First-principles data

We ran GGA-PBE on the TaMo (010) surface [Cmmm] (7.0 Å thick film) and found that its γ$_{surf}$ is 2.6 J m⁻².